First-principles data

Within r²SCAN, SrYCu2 (P4/mmm) is found to have a R at λ = 450 nm of 37 %, a R at λ = 550 nm of 42 %, a R at λ = 633 nm of 39 % and a R at λ = 650 nm of 42 %.

MgFeRh2C (P4/mmm) was studied in r²SCAN, where its R at λ = 450 nm equals 51 %, its R at λ = 550 nm equals 49 %, its R at λ = 633 nm equals 50 % and its R at λ = 650 nm equals 50 %.

Y2InSn (Amm2) was studied in r²SCAN, where its R at λ = 450 nm equals 40 %, its R at λ = 550 nm equals 42 %, its R at λ = 633 nm equals 43 % and its R at λ = 650 nm equals 42 %.

Within r²SCAN, HfPdZnAl (F-43m) is found to have a R at λ = 450 nm of 39 %, a R at λ = 550 nm of 45 %, a R at λ = 633 nm of 54 % and a R at λ = 650 nm of 56 %.

Within r²SCAN, Ni5PdSbTe2 (I4mm) is found to have a R at λ = 450 nm of 40 %, a R at λ = 550 nm of 48 %, a R at λ = 633 nm of 61 % and a R at λ = 650 nm of 62 %.

Within r²SCAN, Ba2Pd6ZnAs (C2/m) is found to have a R at λ = 450 nm of 52 %, a R at λ = 550 nm of 50 %, a R at λ = 633 nm of 48 % and a R at λ = 650 nm of 48 %.

MnFe2PtN (P4/mmm) was studied in r²SCAN, where its R at λ = 450 nm equals 44 %, its R at λ = 550 nm equals 49 %, its R at λ = 633 nm equals 45 % and its R at λ = 650 nm equals 45 %.

CaAc2TlN (P4/mmm) was studied in r2SCAN+rVV10, where its R at λ = 450 nm equals 44 %, its R at λ = 550 nm equals 44 %, its R at λ = 633 nm equals 47 % and its R at λ = 650 nm equals 47 %.

Within r²SCAN, Y3Ag4Si4 (Immm) is found to have a R at λ = 450 nm of 39 %, a R at λ = 550 nm of 41 %, a R at λ = 633 nm of 46 % and a R at λ = 650 nm of 47 %.

quaternary Heusler CrFeCoAl was studied in r²SCAN, where its R at λ = 450 nm equals 48 %, its R at λ = 550 nm equals 60 %, its R at λ = 633 nm equals 61 % and its R at λ = 650 nm equals 60 %.

Within r²SCAN, Au2AgSb (Pmc2_1) is found to have a R at λ = 450 nm of 64 %, a R at λ = 550 nm of 69 %, a R at λ = 633 nm of 73 % and a R at λ = 650 nm of 73 %.

Within r²SCAN, Mg2Ag3Ga4 (C2/m) is found to have a R at λ = 450 nm of 76 %, a R at λ = 550 nm of 75 %, a R at λ = 633 nm of 78 % and a R at λ = 650 nm of 78 %.

Cu4Ga3 (R-3) was studied in r²SCAN, where its R at λ = 450 nm equals 74 %, its R at λ = 550 nm equals 73 %, its R at λ = 633 nm equals 74 % and its R at λ = 650 nm equals 74 %.

Fe2Rh (P-3m1) was studied in r²SCAN, where its R at λ = 450 nm equals 55 %, its R at λ = 550 nm equals 54 %, its R at λ = 633 nm equals 59 % and its R at λ = 650 nm equals 58 %.

La3Ru2Ga3 (C2/m) was studied in r²SCAN, where its R at λ = 450 nm equals 51 %, its R at λ = 550 nm equals 54 %, its R at λ = 633 nm equals 55 % and its R at λ = 650 nm equals 55 %.

Pd7Bi2Te2 (C2/m) was studied in r²SCAN, where its R at λ = 450 nm equals 48 %, its R at λ = 550 nm equals 52 %, its R at λ = 633 nm equals 54 % and its R at λ = 650 nm equals 54 %.

Within r2SCAN+U, LaMn3Ti4O12 (Im-3) is found to have a R at λ = 450 nm of 17 %, a R at λ = 550 nm of 19 %, a R at λ = 633 nm of 18 % and a R at λ = 650 nm of 18 %.

Sc2InP (R-3m) was studied in r²SCAN, where its R at λ = 450 nm equals 46 %, its R at λ = 550 nm equals 46 %, its R at λ = 633 nm equals 45 % and its R at λ = 650 nm equals 45 %.

W6Ni6C (Fd-3m) was studied in r²SCAN, where its R at λ = 450 nm equals 56 %, its R at λ = 550 nm equals 62 %, its R at λ = 633 nm equals 63 % and its R at λ = 650 nm equals 63 %.

Within r²SCAN, CaCuZn (C2/m) is found to have a R at λ = 450 nm of 64 %, a R at λ = 550 nm of 71 %, a R at λ = 633 nm of 68 % and a R at λ = 650 nm of 67 %.

Sr2ZnIn7 (P-4m2) was studied in r²SCAN, where its R at λ = 450 nm equals 67 %, its R at λ = 550 nm equals 62 %, its R at λ = 633 nm equals 58 % and its R at λ = 650 nm equals 58 %.

Ti6VRh5 (Cmmm) was studied in r²SCAN, where its R at λ = 450 nm equals 45 %, its R at λ = 550 nm equals 58 %, its R at λ = 633 nm equals 64 % and its R at λ = 650 nm equals 65 %.

La2NiRhSn4 (Amm2) was studied in r²SCAN, where its R at λ = 450 nm equals 43 %, its R at λ = 550 nm equals 44 %, its R at λ = 633 nm equals 48 % and its R at λ = 650 nm equals 48 %.

Within r2SCAN+rVV10, KI4 (P1) is found to have a R at λ = 450 nm of 24 %, a R at λ = 550 nm of 28 %, a R at λ = 633 nm of 31 % and a R at λ = 650 nm of 32 %.

Within r²SCAN, Ca4RhPd3 (P4/mmm) is found to have a R at λ = 450 nm of 53 %, a R at λ = 550 nm of 63 %, a R at λ = 633 nm of 71 % and a R at λ = 650 nm of 72 %.

B2 TmIr was studied in r²SCAN, where its R at λ = 450 nm equals 25 %, its R at λ = 550 nm equals 63 %, its R at λ = 633 nm equals 71 % and its R at λ = 650 nm equals 71 %.

Within r²SCAN, Er5Mg24 (I-43m) is found to have a R at λ = 450 nm of 70 %, a R at λ = 550 nm of 70 %, a R at λ = 633 nm of 76 % and a R at λ = 650 nm of 76 %.

SrNiAl4Si2 (P4/mmm) was studied in r²SCAN, where its R at λ = 450 nm equals 54 %, its R at λ = 550 nm equals 53 %, its R at λ = 633 nm equals 50 % and its R at λ = 650 nm equals 50 %.

Sr2Ru2Ge2N (C2/m) was studied in r²SCAN, where its R at λ = 450 nm equals 44 %, its R at λ = 550 nm equals 46 %, its R at λ = 633 nm equals 46 % and its R at λ = 650 nm equals 45 %.

MgIrZnSi (P-3m1) was studied in r²SCAN, where its R at λ = 450 nm equals 42 %, its R at λ = 550 nm equals 43 %, its R at λ = 633 nm equals 43 % and its R at λ = 650 nm equals 44 %.

MgRu2Si2 (P4/mbm) was studied in r²SCAN, where its R at λ = 450 nm equals 48 %, its R at λ = 550 nm equals 49 %, its R at λ = 633 nm equals 47 % and its R at λ = 650 nm equals 47 %.

Within r²SCAN, Hf2MnRh (P4/mmm) is found to have a R at λ = 450 nm of 55 %, a R at λ = 550 nm of 55 %, a R at λ = 633 nm of 50 % and a R at λ = 650 nm of 51 %.